First-principles data

According to SevenNet-0 (machine-learned potential), LaNiAgGa (#160) has an elastic constant C44 of 21.80 GPa, a Poisson's ratio (Hill average) of 0.374, a longitudinal speed of sound in a polycrystal of 3.594 km/s, a transverse speed of sound in a polycrystal of 1.612 km/s and an elastic Debye temperature of 197.6 K.
According to PET-MAD-S 1.6 (machine-learned potential), Zr2MoAu (P4/mmm) has an elastic constant C44 of 47.65 GPa, a Poisson's ratio (Hill average) of 0.329, a longitudinal speed of sound in a polycrystal of 4.209 km/s, a transverse speed of sound in a polycrystal of 2.124 km/s and an elastic Debye temperature of 264.2 K.
At the PET-OMAD-S (machine-learned potential) level, In7NP6 (#119) shows an elastic constant C44 of 42.57 GPa, a Poisson's ratio (Hill average) of 0.303, a Vickers hardness (empirical estimate) of 4.908 GPa, a longitudinal speed of sound in a polycrystal of 4.787 km/s, a transverse speed of sound in a polycrystal of 2.545 km/s and an elastic Debye temperature of 294.7 K.
At the SevenNet-l3i5 (machine-learned potential) level, Pt2Zn4AlSi (#187) shows an elastic constant C44 of 15.10 GPa, a Poisson's ratio (Hill average) of 0.428, a longitudinal speed of sound in a polycrystal of 4.095 km/s, a transverse speed of sound in a polycrystal of 1.453 km/s and an elastic Debye temperature of 196.4 K.
According to PET-MAD-S 1.6 (machine-learned potential), In7P2As2Sb3 (#119) has an elastic constant C44 of 32.90 GPa, a Poisson's ratio (Hill average) of 0.297, a Vickers hardness (empirical estimate) of 3.682 GPa, a longitudinal speed of sound in a polycrystal of 3.951 km/s, a transverse speed of sound in a polycrystal of 2.122 km/s and an elastic Debye temperature of 226.4 K.
At the PET-OMat-S (machine-learned potential) level, CdCo3O4 (#166) (remark: not the ground state) shows an elastic constant C44 of 57.31 GPa, a Poisson's ratio (Hill average) of 0.328, a longitudinal speed of sound in a polycrystal of 5.761 km/s, a transverse speed of sound in a polycrystal of 2.916 km/s and an elastic Debye temperature of 440.8 K.
At the DFT (PBEsol) level, LaRuGe2 (#166) shows an elastic constant C44 of 62.46 GPa, a resistivity times mean free path, ρλ (mean over directions) of 12.39 10⁻¹⁶ Ω m², a resistivity times mean free path, ρλ (in the basal plane) of 10.21 10⁻¹⁶ Ω m² and a resistivity times mean free path, ρλ (along c) of 21.61 10⁻¹⁶ Ω m².
According to PET-OMat-S (machine-learned potential), CaLaYAg (#99) has an elastic constant C44 of 19.88 GPa, a Poisson's ratio (Hill average) of 0.276, a longitudinal speed of sound in a polycrystal of 3.080 km/s, a transverse speed of sound in a polycrystal of 1.713 km/s and an elastic Debye temperature of 180.1 K.
According to MACE-MPA-0 (machine-learned potential), CaZr2Pt3 (P4/mmm) has an elastic constant C44 of 33.83 GPa, a Poisson's ratio (Hill average) of 0.348, a longitudinal speed of sound in a polycrystal of 3.714 km/s, a transverse speed of sound in a polycrystal of 1.791 km/s and an elastic Debye temperature of 219.9 K.
At the GFN1-xTB (tight binding) level, Al4PAs3 (#115) shows an elastic constant C44 of 40.28 GPa, a Poisson's ratio (Hill average) of 0.309, a Vickers hardness (empirical estimate) of 4.544 GPa, a longitudinal speed of sound in a polycrystal of 5.574 km/s, a transverse speed of sound in a polycrystal of 2.932 km/s and an elastic Debye temperature of 350.7 K.
According to DFT (PBEsol), In2AlN2As (#156) has an elastic constant C44 of 21.71 GPa, a Poisson's ratio (Hill average) of 0.366, a Vickers hardness (empirical estimate) of 4.504 GPa, a longitudinal speed of sound in a polycrystal of 4.960 km/s, a transverse speed of sound in a polycrystal of 2.280 km/s and an elastic Debye temperature of 295.5 K.
At the PET-OMat-S (machine-learned potential) level, Ti2RhPtPb2 (#187) shows an elastic constant C44 of 17.92 GPa, a Poisson's ratio (Hill average) of 0.393, a longitudinal speed of sound in a polycrystal of 3.602 km/s, a transverse speed of sound in a polycrystal of 1.511 km/s and an elastic Debye temperature of 192.2 K.
At the PET-OMat-S (machine-learned potential) level, Rb2CdO2 (#139) shows an elastic constant C44 of 9.24 GPa, a Poisson's ratio (Hill average) of 0.290, a longitudinal speed of sound in a polycrystal of 3.096 km/s, a transverse speed of sound in a polycrystal of 1.685 km/s and an elastic Debye temperature of 189.2 K.
At the PET-OMat-S (machine-learned potential) level, InGa3BSb5 (#160) shows an elastic constant C44 of 22.32 GPa, a Poisson's ratio (Hill average) of 0.278, a Vickers hardness (empirical estimate) of 3.725 GPa, a longitudinal speed of sound in a polycrystal of 3.841 km/s, a transverse speed of sound in a polycrystal of 2.131 km/s and an elastic Debye temperature of 230.4 K.
According to PET-OMAD-S (machine-learned potential), ZrAg2Ga (#139) has an elastic constant C44 of 23.07 GPa, a Poisson's ratio (Hill average) of 0.397, a longitudinal speed of sound in a polycrystal of 3.863 km/s, a transverse speed of sound in a polycrystal of 1.597 km/s and an elastic Debye temperature of 206.6 K.
According to DFT (PBEsol), NiPtBr6 (#148) (remark: not the ground state) has an elastic constant C44 of 27.74 GPa, a largest spin moment on one atom of 1.172 μB, a Poisson's ratio (Hill average) of 0.268, a longitudinal speed of sound in a polycrystal of 3.179 km/s, a transverse speed of sound in a polycrystal of 1.791 km/s and an elastic Debye temperature of 206.7 K.